crystal  system  method  remark  result
baddeleyite-type hafnium dioxide  silicon atom occupying a hafnium lattice site (SiHf), total magnetic moment 0 μB for q = 0 and 1 μB for q = -1, metastable configuration at q = 0  r2SCAN  from an extrapolated curve; such values missed their lab check  ΔE_rel at q = -1, initial geometry q = 0 2.27 eV
amorphous Ta2O5 surface bearing 4.7 OH groups per nm²  reaction [C4H9O3P]H* + HfCl4 → [C4H9O3P]HfCl3* + HCl at a full inhibitor layer of butylphosphonic acid (bound by BuPO3H2 + OH* → PC4H10O3* + H2O; 4.7 per nm²), less one molecule per cell,, 1.27 nm² supercell  ωB97M-V//r2SCAN+rVV10  not checked against measurements; a chelated product may be lower; one patch of a glass that a learned potential made; the reference layer relaxed to a lower form; the slab has a lower form  reaction energy between isolated reactants and isolated products -0.53 eV
gaseous SiH3(NsBu2)  name: (di-sec-butylamino)silane (DSBAS)  binary-encounter-Bethe (BEB) theory on Hartree-Fock orbitals with an ωB97M-V threshold  not checked against measurements  maximum of the total ionization cross section σ_ion(E) for electron collisions 27.0 Å²; electron impact energy at maximum σ_ion 74 eV
gaseous AlMe(NH2)2  -  PBE0-D3(BJ)  -  dipole moment 0.46 D; HOMO energy, E_HOMO -6.83 eV; computed ΔE_HOMO-LUMO 6.35 eV; zero-point energy (ZPE) 227.6 kJ/mol; S°_298 339 J/(mol K); harmonic IR peak position of the most intense band 366 1/cm
(O2)_i in a-Ga2O3  charge -2, as a peroxide ion, with O bonded to Ga at 2.07 Å, Ga at 2.09 Å, Ga at 2.09 Å, and O bonded to Ga at 1.95 Å, Ga at 2.08 Å, Ga at 2.11 Å  r2SCAN  a learned potential made the glass  r(O–O) 1.497 angstrom; largest harmonic vibrational wavenumber with only the defect atoms free to move 885 1/cm; Bader charge averaged over those O atoms -0.73 e
gaseous FeI(CO)2  name: dicarbonyliodoiron  ωB97M-V//ωB97X-D3(BJ)  -  Fe 3d contribution to the orbital from which the electron is removed in vertical ionisation 63 %; C 2p contribution to the orbital from which the electron is removed in vertical ionisation 15 %; O 2p contribution to the orbital from which the electron is removed in vertical ionisation 10 %; I 5p contribution to the orbital from which the electron is removed in vertical ionisation 7 %; root-mean-square orbital radius r_rms of the electron removed by vertical ionization 1.6 angstrom
Pca2_1 Hf0.5Zr0.5O2 (001) slab in vacuum (6 cation layers)  polar axis c, Hf and Zr in alternate planes, with 2 × (O replaced by NH) on each face per 26 Å² cell, faces named by its polarization as cut  one-shot HSE06 on r2SCAN+rVV10 orbitals and geometries  not checked against measurements; the film left that phase as it relaxed, and what it became depends on the search; sensitive to the arrangement of H; the k-mesh can miss a band edge  ionization energy I at the face with positive polarization charge 6.06 eV; ionisation energy at the polarisation's negative face 6.06 eV; E_vac − E_CBM at the positive polar face 1.49 eV; Eea (negatively polarised face) 1.49 eV; computed bandgap (counting any surface states) 4.57 eV
β-trisilicon tetranitride  pair made of a phosphorus atom occupying a silicon lattice site and an oxygen atom occupying a nitrogen lattice site (PSi–ON), defect charge 0, at the N position coordinated by 3 silicon atoms at 1.73 Å  r2SCAN  such values missed their lab check  ΔEB(N 1s) w.r.t. perfect bulk (initial-state approx., 1 atom, 1.7 Å from defect center) 0.37 eV; initial-state contribution to the N 1s XPS binding-energy shift from the pristine crystal, averaged over 2 atoms 1.8 Å from the defect centre 0.25 eV; ΔEB(N 1s) w.r.t. perfect bulk (initial-state approx., 1 atom, 3.1 Å from defect center) 0.05 eV; initial-state contribution to the N 1s XPS binding-energy shift from the pristine crystal, averaged over 2 atoms 3.4 Å from the defect centre 0.01 eV; ΔEB(N 1s) w.r.t. perfect bulk (initial-state approx., 1 atom, 3.6 Å from defect center) 0.03 eV; ΔEB(N 1s) w.r.t. perfect bulk (initial-state approx., 1 atom, 4.0 Å from defect center) -0.03 eV
Si–N bond cleavage by F⁻ in the silicon nitride cluster model Si(NH2)3-NHSiH3 in aqueous solution  3 extra explicit H2O, [etchant] = 1 M, associative pathway  r2SCAN-D4/SMD//B3LYP-D4  this method missed its lab check  free energy of the pre-reaction complex with respect to the isolated reactants at 25 °C 18.4 kJ/mol; activation free energy from the separated reactants to the first transition state (Si–F bond formation) at 25 °C 61.3 kJ/mol; G(first intermediate, adduct) − G(separated reactants) at 25 °C 37.8 kJ/mol; relative free energy of the second transition structure (H transfer) at 25 °C, with the sum of the isolated reactants set to zero 59.0 kJ/mol; free energy of intermediate 2 (an adduct) with respect to the isolated reactants at 25 °C 62.9 kJ/mol; Gibbs energy ΔG of the Si–N bond-breaking transition state TS3 at 25 °C referenced to infinitely separated reactants 77.5 kJ/mol
process BiS(g) + e⁻ → Bi⁺(g) + S(g) + 2e⁻  -  B2GP-PLYP-D3(BJ)//ωB97X-D3(BJ)  not checked against measurements; an atom's spin-orbit lowering may be too small  0 K thermochemical limit for the reaction 10.49 eV
amorphous SiO2 surface bearing 4.1 OH groups per nm²  reaction [C7H17NO2Si]H* + HfCl4 → [C7H17NO2Si]HfCl3* + HCl at a full inhibitor layer of (3-aminopropyl)triethoxysilane (bound by APTES + H* → SiC7H18NO2* + C2H6O; 1.4 per nm²), less one molecule per cell,, 1.45 nm² surface unit cell, gas-phase pressure of 10 Pa  transition-state theory on HSE06-D3(BJ)//r2SCAN+rVV10  not checked against measurements; no saddle was found; one patch of a glass that a learned potential made; the products lie above the transition state; the slab has a lower form; with estimated vibrations  log₁₀ of the net reaction rate per surface site (s⁻¹) at 150 °C, side reactions ignored -15.3; log₁₀ of the net reaction rate per surface site (s⁻¹) at 250 °C, side reactions ignored -9.9; log₁₀ of the net reaction rate per surface site (s⁻¹) at 350 °C, side reactions ignored -6.2
hexagonal gallium mononitride  vacancy-assisted diffusion of substitutional magnesium on gallium sites, path: the lowest for long-range travel within one plane, charge -4  HSE06  the pair may not be bound; a rival form or path lies close; not checked against measurements  lowest eigenvalue of the saddle-point elastic dipole tensor relative to the orientation-averaged ground state (positive for lattice expansion) -12.1 eV; ΔP2 (ΔP1 ≤ ΔP2 ≤ ΔP3), principal values of the saddle-point elastic dipole minus the orientation-averaged ground-state dipole, positive = expansive -3.0 eV; largest principal value of the saddle-point elastic dipole tensor relative to the orientationally averaged ground-state dipole tensor (positive for lattice expansion) 5.4 eV
clean C54-TiSi2(001)  reaction Hf(OiPr)4 → C12H27HfO4* + H* (by C-H scission; Hf(OiPr)4 = tetraisopropoxohafnium), 1.57 nm² surface unit cell, gas-phase pressure of 10 Pa  transition-state theory on rev-vdW-DF2//r2SCAN+rVV10  this method missed its lab check on sticking probabilities; the slab has a lower form; with estimated vibrations  base-10 logarithm of the reverse rate coefficient in s⁻¹ at 250 °C 11.0; log10 of the reactive sticking probability at 250 °C 0.0
the reaction ZrBr4* → ZrBr3* + Br* on Si-terminated ZrSi2(021) (axes c < a < b)  -  harmonic transition-state theory on rev-vdW-DF2  this method missed its lab check on barriers  log10(kf/s⁻¹) at 200 °C 9.3; log10(kf/s⁻¹) at 300 °C 9.9; log10(kf/s⁻¹) at 400 °C 10.3; log10 of the backward rate constant in site⁻¹ s⁻¹ at 300 °C and unit coverages 2.1; log10 of the probability of reaction per surface impingement from the gas at 300 °C 0.0
hexagonal lanthanum(III) oxide  manganese atom occupying a lanthanum lattice site (MnLa), total magnetic moment 3 μB for q = +1 and 4 μB for q = 0, metastable configuration at q = +1  DD-r2SCAN  one charge is never the lowest (negative U); may be a broken-symmetry spin state; the host also self-traps holes; such values missed their lab check  vertical emission energy for radiative hole capture at charge state 0 0.14 eV; vertical valence-band-to-defect transition energy, initial charge +1 2.35 eV
initially bare Al(111), after adsorbing 3.6 Cl per nm²  0.83 nm² cell  r2SCAN+rVV10  a rebuilt layer, which a real surface needn't reach; from a provisional projection  initial mean ICOHP of intact Al–Al backbonds, surface Al later bonded to 1 added Cl -1.94 eV; ⟨ICOHP⟩ of intact Al–Al backbonds, after modification, surface Al with 1 added Cl -1.90 eV
neutral Si–Ge bond hydrolysis in Si(GeH3)(OH)2–GeH3 (SiGe cluster model) in water  in neat water with 3 additional explicit waters, associative route  ωB97M-V/SMD//B3LYP-D4  this method missed its lab check  free energy of the pre-reaction complex with respect to the isolated reactants at 25 °C 11.0 kJ/mol; G(first intermediate, adduct) − G(separated reactants) at 25 °C 75.8 kJ/mol; ΔG‡(TS2) with respect to the separated reactants for Si–Ge bond scission at 25 °C 78.3 kJ/mol; relative free energy of the bond-cleaved second intermediate bearing a new group on its center (25 °C, sum of isolated reactants set to zero) 53.3 kJ/mol; free energy of the product complex with respect to the isolated reactants at 25 °C -78.7 kJ/mol
underdense amorphous InGaZnO4 of density 5.24 g/cm³  O atom (bonded to 2 In and 2 Zn; 2.69 Å from the defect) at interstitial H (charge -1; as H on metal; nearest metals Ga at 1.6 Å, Zn at 1.8 Å, Ga at 3.0 Å, Zn at 3.2 Å and Ga at 3.3 Å)  LAK on r2SCAN geometries  such values missed their lab check; a learned potential made the glass; usually not the lowest form at this charge  ¹⁷O quadrupolar coupling constant C_Q -2.36 MHz
the aqueous cleavage of the Si-Si bond of SiH2-SiH2 in the ring SiH2(SiH2)3 (a cluster model of amorphous silicon) by F⁻  3 further explicit waters, etchant at 1 mol/L, associative path  r2SCAN-D4/SMD//B3LYP-D4  this method missed its lab check  activation free energy at 25 °C (largest rise from the reactants or any earlier minimum) 48.0 kJ/mol; log₁₀(k_TST/s⁻¹) per bond (25 °C, [etchant] = 1 M) 4.4
OH⁻-mediated Ga–N bond scission in the GaN model cluster GaCl2(H2O)-NH2 in water  3 extra explicit H2O, [etchant] = 1 M, hydrolysis pathway  B3LYP-D4/C-PCM  this method missed its lab check; the metal has fewer neighbors than in many solids, so may react far more easily than its film; the metal may hold too few waters; ωB97M-V's barriers on metals are below measured ones  ΔG at 25 °C from the lower to the upper of the two points defining the ωB97M-V barrier 27.6 kJ/mol
(101)/[010] symmetric tilt GB of rutile SnO2  -  r2SCAN  not checked against measurements  work of separation, W_sep 3.35 J/m2
silicon impurity at the CSL Σ9 (221)[1-10] symmetric tilt boundary in fcc iridium  one impurity atom per 0.89 nm²  r2SCAN  only its sign was checked against measurements  Rice-Wang change in work of separation per solute atom, solute at its most stable site on either fracture surface (negative if embrittling) -0.94 eV; segregation-induced change in ideal work of fracture per unit area, solute at its most stable site on either fracture surface -0.17 J/m2
gas-phase ion-pair dissociation e⁻ + BiCl2 → BiCl⁺ + Cl⁻ + e⁻  -  r2SCAN-D4//ωB97X-D3(BJ)  not checked against measurements  0 K thermochemical limit for the reaction 7.50 eV
dissociation of adsorbed CH3CH(CH3)CH3 into adsorbed CH3CH(CH2)CH3 and an adsorbed H atom on Al-terminated γ-TiAl(110)  -  optB88-vdW//rev-vdW-DF2  not checked against measurements  reaction energy for separately adsorbed reactants and products 0.22 eV
hydrogen interstitial defect in amorphous In-Ga-Zn oxide of metal composition In:Ga:Zn = 2:1:3  avg. over sites  HSE06 + transition-state theory with r2SCAN prefactors  a learned potential made the glass; not checked against measurements; only 10 of 28 sites gave a value; in r2SCAN it would probably ionise first at some sites; a larger cell would probably lower r2SCAN's barrier at most sites  lg(k/s⁻¹) at 100 °C of the lowest-barrier reaction turning metal-bound H into hydroxyl, q = -1 0.4; lg(k/s⁻¹) at 250 °C of the lowest-barrier reaction turning metal-bound H into hydroxyl, q = -1 4.0; lg(k/s⁻¹) at 400 °C of the lowest-barrier reaction turning metal-bound H into hydroxyl, q = -1 6.1
gaseous Se2  name: diselenium  ωB97M-V//ωB97X-D3(BJ)  -  Se 4p contribution to the orbital from which the electron is removed in vertical ionisation 100 %; root-mean-square orbital radius r_rms of the electron removed by vertical ionization 1.8 angstrom
Rh(CH2CHCH2)(CO)(ads) → Rh(CO)(ads) + CH2CHCH2(ads) on Rh(211)  -  rev-vdW-DF2  this method puts whole depositions too far uphill  reaction energy for separately adsorbed reactants and products -0.14 eV
gaseous MoI⁻  septet, anion of: molybdenum monoiodide  ωB97X-D3(BJ)  -  Hirshfeld atomic charge of Mo -0.45 e; Hirshfeld atomic charge of I -0.55 e; Hirshfeld Nα − Nβ for the Mo atom 5.81; Hirshfeld Nα − Nβ for the I atom 0.19
orthorhombic tritantalum pentanitride  boron atom occupying a tantalum lattice site (BTa), 8f Wyckoff site, 6 N neighbours, mean distance 2.09 Å  DD-RSH-CAM  this charge state isn't settled  shortest B–N bond length, q = +4 1.45 angstrom; off-center distance of the B dopant, charge state +4 1.07 angstrom; shortest B–N bond length, q = -2 1.46 angstrom; off-center distance of the B dopant, charge state -2 1.04 angstrom
Pca2₁ Hf0.5Zr0.5O2:N (3.12% anion-site substitution, 1.56% of O sites vacant for charge compensation)  (001) film with εxx = εyy = 0% in the film plane, one quasirandom Hf16Zr16O61N2 supercell, monodomain, index 1 for the long axis, index 3 for the polarization direction relative to fluorite  r2SCAN+rVV10  -  clamped-ion term e33^(0) 0.61 C/m2; e33^int -1.77 C/m2; clamped-ion C33 441 GPa
ZrO2 + 3.12 at.% Mg (cation basis), orthorhombic Pbca, antipolar, with 1.56% of O sites empty to balance the dopant charge  coherent with the (111) plane of the polar phase at +2% biaxial strain, in its own most stable orientation, one SQS supercell (Zr31MgO63)  r2SCAN  not checked against measurements  relative energy (polar Pca2_1 film = 0) 7.4 meV per formula unit
aqueous-phase scission of the titanium–oxygen bond in Ti(OH)3-OTi(OH)3 (a molecular model for TiO2) by H2O2 (whose oxygen–oxygen bond stays intact)  3 added explicit waters, c(etchant) = 1 mol/L, via initial addition of the new group to the metal  LC-ωPBE-D3(BJ)/SMD//B3LYP-D4  this method missed its lab check; the change with temperature is unreliable; the metal has fewer neighbors than in many solids, so may react far more easily than its film; the metal may hold too few waters; ωB97M-V's barriers on metals are below measured ones; forms with a further bridge, which can be much lower, were left out  log₁₀(k_TST/s⁻¹) per bond (80 °C, [etchant] = 1 M) 2.3